DFT-r2SCAN run on C at the Σ3 (111)[1-10] symmetric tilt grain boundary in bcc Nb, one solute atom per 0.76 nm² (remark: not checked against measurements; a lower structure of the clean boundary exists; the host has moments that may be an artifact) finished: E(solute at its most stable site on either fracture surface) − E(solute on an interstitial site in bulk Nb) = 0.02 eV